{"compound": "triclinic CoSbP2O8", "space_group": "P-1, #2", "method": "r²SCAN+U shifted to the HSE06 gap", "refractive index at long wavelengths": 1.79, "electronic permittivity": 3.20, "refractive index at 589 nm": 1.82, "birefringence at long wavelengths": 0.045, "birefringence at 589 nm": 0.048, "Abbe number": 30}
{"compound": "hexagonal GaCa6N5", "space_group": "P63/mcm, #193", "method": "r²SCAN shifted to the HSE06 gap", "refractive index at long wavelengths": 2.23, "electronic permittivity": 4.99, "refractive index at 589 nm": 2.51, "birefringence at long wavelengths": 0.105, "birefringence at 589 nm": 0.281, "onset of direct absorption at 1 per μm [eV]": 2.13}
{"compound": "orthorhombic Ti3CaSr2O9", "space_group": "Fmm2, #42", "method": "r²SCAN shifted to the HSE06 gap", "refractive index at long wavelengths": 2.23, "electronic permittivity": 4.96, "refractive index at 589 nm": 2.31, "birefringence at long wavelengths": 0.006, "birefringence at 589 nm": 0.004, "Abbe number": 19}
{"compound": "La2MgVO6", "space_group": "P21/c", "method": "r²SCAN+U shifted to the HSE06 gap", "refractive index at long wavelengths": 2.12, "electronic permittivity": 4.50, "refractive index at 589 nm": 2.17, "birefringence at long wavelengths": 0.094, "birefringence at 589 nm": 0.108, "Abbe number": 29}
{"compound": "Ce3(BO3)2Cl3", "space_group": "P63/m", "method": "r²SCAN+U shifted to the HSE06 gap", "refractive index at long wavelengths": 1.83, "electronic permittivity": 3.35, "refractive index at 589 nm": 1.85, "birefringence at long wavelengths": 0.035, "birefringence at 589 nm": 0.036, "Abbe number": 59}
{"compound": "RuBr3", "space_group": "Pmmn", "method": "r²SCAN+rVV10 shifted to the HSE06 gap", "refractive index at long wavelengths": 2.60, "electronic permittivity": 6.73, "refractive index at 589 nm": 2.63, "birefringence at long wavelengths": 0.502, "birefringence at 589 nm": 0.926, "onset of direct absorption at 1 per μm [eV]": 1.33}
{"compound": "triclinic Cu2MnP2O8", "space_group": "P1, #1", "method": "r²SCAN+U shifted to the HSE06 gap", "refractive index at long wavelengths": 1.86, "electronic permittivity": 3.47, "refractive index at 589 nm": 1.97, "birefringence at long wavelengths": 0.225, "birefringence at 589 nm": 0.361, "Abbe number": 5.9}
{"compound": "Cs3NpO4(OH)2·3H2O", "space_group": "C2/c", "method": "r²SCAN shifted to the HSE06 gap + SOC", "refractive index at long wavelengths": 1.67, "electronic permittivity": 2.80, "refractive index at 589 nm": 1.70, "birefringence at long wavelengths": 0.123, "birefringence at 589 nm": 0.133, "Abbe number": 38}
{"compound": "trigonal Cu2BaGeS4", "space_group": "P3121, #152", "method": "r²SCAN shifted to the HSE06 gap", "refractive index at long wavelengths": 2.52, "electronic permittivity": 6.35, "refractive index at 589 nm": 2.74, "birefringence at long wavelengths": 0.007, "birefringence at 589 nm": 0.030, "onset of direct absorption at 1 per μm [eV]": 2.43}
{"compound": "orthorhombic ScZnCsTe3", "space_group": "Cmcm, #63", "method": "r²SCAN+rVV10 shifted to the HSE06 gap", "refractive index at long wavelengths": 2.66, "electronic permittivity": 7.05, "refractive index at 589 nm": 3.10, "birefringence at long wavelengths": 0.261, "birefringence at 589 nm": 0.569, "onset of direct absorption at 1 per μm [eV]": 1.82}
{"compound": "tetragonal ZnTlLiS2", "space_group": "I-4m2, #119", "method": "r²SCAN shifted to the HSE06 gap", "refractive index at long wavelengths": 2.50, "electronic permittivity": 6.24, "refractive index at 589 nm": 2.69, "birefringence at long wavelengths": 0.009, "birefringence at 589 nm": 0.006, "onset of direct absorption at 1 per μm [eV]": 2.74}
{"compound": "C15H13ClN4O", "space_group": "P-1", "method": "r²SCAN+rVV10 shifted to the HSE06 gap", "refractive index at long wavelengths": 1.79, "electronic permittivity": 3.19, "refractive index at 589 nm": 1.84, "birefringence at long wavelengths": 0.466, "birefringence at 589 nm": 0.533, "Abbe number": 21}
{"compound": "monoclinic YCeK2Te4", "space_group": "P2/m, #10", "method": "r²SCAN+rVV10 shifted to the HSE06 gap", "refractive index at long wavelengths": 2.34, "electronic permittivity": 5.50, "refractive index at 589 nm": 2.53, "birefringence at long wavelengths": 0.142, "birefringence at 589 nm": 0.212, "onset of direct absorption at 1 per μm [eV]": 3.08}
{"compound": "monoclinic NbAlSrO5", "space_group": "C2/c, #15", "method": "r²SCAN shifted to the HSE06 gap", "refractive index at long wavelengths": 1.94, "electronic permittivity": 3.78, "refractive index at 589 nm": 1.99, "birefringence at long wavelengths": 0.044, "birefringence at 589 nm": 0.056, "Abbe number": 29}
{"compound": "Ba3Bi2Se6", "space_group": "C2/m", "method": "r²SCAN shifted to the HSE06 gap + SOC", "refractive index at long wavelengths": 2.98, "electronic permittivity": 8.88, "refractive index at 589 nm": 3.79, "birefringence at long wavelengths": 0.260, "birefringence at 589 nm": 0.579, "onset of direct absorption at 1 per μm [eV]": 1.31}
{"compound": "CsTlAg2Br6", "space_group": "R3", "method": "r²SCAN+rVV10 shifted to the HSE06 gap", "refractive index at long wavelengths": 2.25, "electronic permittivity": 5.08, "refractive index at 589 nm": 2.34, "birefringence at long wavelengths": 0.013, "birefringence at 589 nm": 0.196, "onset of direct absorption at 1 per μm [eV]": 1.33}
{"compound": "Pm2Br5", "space_group": "P21/m", "method": "r²SCAN+rVV10 shifted to the HSE06 gap", "refractive index at long wavelengths": 2.34, "electronic permittivity": 5.47, "refractive index at 589 nm": 2.18, "birefringence at long wavelengths": 0.321, "birefringence at 589 nm": 0.512, "onset of direct absorption at 1 per μm [eV]": 1.10}
{"compound": "trigonal IrPuCaO6", "space_group": "P-31c, #163", "method": "r²SCAN shifted to the HSE06 gap", "refractive index at long wavelengths": 3.78, "electronic permittivity": 14.3, "birefringence at long wavelengths": 2.059, "birefringence at 589 nm": 1.960, "onset of direct absorption at 1 per μm [eV]": 0.96, "calculated onset above band gap [eV]": 0.00}
{"compound": "triclinic TiNiO3", "space_group": "P1, #1", "method": "r²SCAN+U shifted to the HSE06 gap", "refractive index at long wavelengths": 2.26, "electronic permittivity": 5.12, "refractive index at 589 nm": 2.35, "birefringence at long wavelengths": 0.094, "birefringence at 589 nm": 0.103, "Abbe number": 20}
{"compound": "half-Heusler PtGdSb", "method": "r²SCAN shifted to the HSE06 gap", "refractive index at long wavelengths": 4.04, "electronic permittivity": 16.3, "refractive index at 589 nm": 4.71, "onset of direct absorption at 1 per μm [eV]": 0.83, "calculated onset above band gap [eV]": 0.05, "onset of direct absorption at 10 per μm [eV]": 1.55}
{"compound": "Be(IO3)2", "space_group": "C2/c", "method": "r²SCAN+rVV10 shifted to the HSE06 gap", "refractive index at long wavelengths": 1.92, "electronic permittivity": 3.67, "refractive index at 589 nm": 1.96, "birefringence at long wavelengths": 0.166, "birefringence at 589 nm": 0.179, "Abbe number": 29}
{"compound": "Zn4Te3Se", "space_group": "P-43m", "method": "r²SCAN+rVV10 shifted to the HSE06 gap", "refractive index at long wavelengths": 2.68, "electronic permittivity": 7.16, "refractive index at 589 nm": 3.00, "onset of direct absorption at 1 per μm [eV]": 2.12, "calculated onset above band gap [eV]": 0.04, "onset of direct absorption at 10 per μm [eV]": 3.37}
{"compound": "MgSb2S4", "space_group": "C2/m", "method": "r²SCAN+rVV10 shifted to the HSE06 gap", "refractive index at long wavelengths": 2.68, "electronic permittivity": 7.17, "refractive index at 589 nm": 2.95, "birefringence at long wavelengths": 0.373, "birefringence at 589 nm": 0.508, "onset of direct absorption at 1 per μm [eV]": 2.49}
{"compound": "orthorhombic U3TlO9", "space_group": "Cmmm, #65", "method": "r²SCAN+U shifted to the HSE06 gap", "refractive index at long wavelengths": 2.12, "electronic permittivity": 4.50, "refractive index at 589 nm": 2.20, "birefringence at long wavelengths": 0.050, "birefringence at 589 nm": 0.057, "Abbe number": 19}